Calculated properties

Task: estimate the DFT (r2SCAN) result for PdAu2In2 (R-3m).
Answer: absorption of a small sphere in water (400 to 700 nm) 18 μm²/μm³ and absorption of a small sphere in water (700 to 1350 nm) 4.6 μm²/μm³

Task: estimate the DFT (r2SCAN) result for Y₄Pt₃Ga (Pmm2, orthorhombic).
Answer: absorption of a small sphere in water (400 to 700 nm) 20 μm²/μm³ and absorption of a small sphere in water (700 to 1350 nm) 6.0 μm²/μm³

Task: estimate the DFT (r2SCAN) result for SrPd₂PtAs (P4/nmm, tetragonal).
Answer: absorption of a small sphere in water (400 to 700 nm) 18 μm²/μm³ and absorption of a small sphere in water (700 to 1350 nm) 6.3 μm²/μm³

Q: What does DFT (r2SCAN) give for Sr₂NiAsN (P4/mmm, tetragonal)?
A: The absorption of a small sphere in water (400 to 700 nm) is 28 μm²/μm³ and the absorption of a small sphere in water (700 to 1350 nm) is 2.7 μm²/μm³.

Q: What does DFT (r2SCAN) give for YPt₆Sn (P4/mmm, tetragonal)?
A: The absorption of a small sphere in water (400 to 700 nm) is 11 μm²/μm³ and the absorption of a small sphere in water (700 to 1350 nm) is 3.3 μm²/μm³.

Q: What does DFT (r2SCAN) give for YOsB2 (Pnma)?
A: The absorption of a small sphere in water (400 to 700 nm) is 13 μm²/μm³ and the absorption of a small sphere in water (700 to 1350 nm) is 4.6 μm²/μm³.

Q: What does DFT (r2SCAN) give for TiPtCuIn (F4̄3m, cubic)?
A: The absorption of a small sphere in water (400 to 700 nm) is 12 μm²/μm³ and the absorption of a small sphere in water (700 to 1350 nm) is 4.1 μm²/μm³.

Q: What does DFT (r2SCAN) give for Y₃Mg₃IrPt₂ (P6̄2m, hexagonal)?
A: The absorption of a small sphere in water (400 to 700 nm) is 20 μm²/μm³ and the absorption of a small sphere in water (700 to 1350 nm) is 5.6 μm²/μm³.

Q: What does DFT (r2SCAN) give for YbCuGe (P63/mmc)?
A: The absorption of a small sphere in water (400 to 700 nm) is 33 μm²/μm³ and the absorption of a small sphere in water (700 to 1350 nm) is 4.4 μm²/μm³.

Task: estimate the r²SCAN+rVV10 result for Zr₅P₂S₄ (R3̄m, rhombohedral).
Answer: absorption of a small sphere in water (400 to 700 nm) 23 μm²/μm³ and absorption of a small sphere in water (700 to 1350 nm) 4.4 μm²/μm³

Q: What does DFT (r2SCAN) give for Ti₁₀ZnSb₅ (I422, tetragonal)?
A: The absorption of a small sphere in water (400 to 700 nm) is 16 μm²/μm³ and the absorption of a small sphere in water (700 to 1350 nm) is 5.9 μm²/μm³.

Task: estimate the DFT (r2SCAN) result for Ba₂CaPd₂ (Immm, orthorhombic).
Answer: absorption of a small sphere in water (400 to 700 nm) 25 μm²/μm³ and absorption of a small sphere in water (700 to 1350 nm) 8.1 μm²/μm³

Task: estimate the DFT (r2SCAN) result for MgHfAuIn (P4mm, tetragonal).
Answer: absorption of a small sphere in water (400 to 700 nm) 12 μm²/μm³ and absorption of a small sphere in water (700 to 1350 nm) 4.7 μm²/μm³

Q: What does DFT (r2SCAN) give for Sr₃Rh₂ (Cmmm, orthorhombic)?
A: The absorption of a small sphere in water (400 to 700 nm) is 21 μm²/μm³ and the absorption of a small sphere in water (700 to 1350 nm) is 7.4 μm²/μm³.

Task: estimate the DFT (r2SCAN) result for SrLa₂Pd₄Ge₄ (Immm, orthorhombic).
Answer: absorption of a small sphere in water (400 to 700 nm) 22 μm²/μm³ and absorption of a small sphere in water (700 to 1350 nm) 8.3 μm²/μm³

Q: What does DFT (r2SCAN) give for La6AgAl (I4/mmm)?
A: The absorption of a small sphere in water (400 to 700 nm) is 16 μm²/μm³ and the absorption of a small sphere in water (700 to 1350 nm) is 3.4 μm²/μm³.